According to r²SCAN+rVV10 shifted to the HSE06 gap, CuP4Se3I in Cmce has a calculated onset above band gap of 0.45 eV, an onset of direct absorption at 10 per μm of 3.10 eV, a direct absorption at 589 nm of 0.32 per μm and an efficiency of an ideal solar cell 0.5 μm thick by direct absorption of 16.2 %.